DFT results

compound & symmetry & method & remark & CBM effective mass [m₀] \\
\hline
SrPtSO₆ & P312 & BEEF-vdW & doubtful & 3.05 \\